Calculated properties

Formula; Space group; Theory; Average nearest-neighbor distance for bromine atoms [Å]
OsO2BrCl; Fmm2; r2SCAN+D3(BJ); 2.490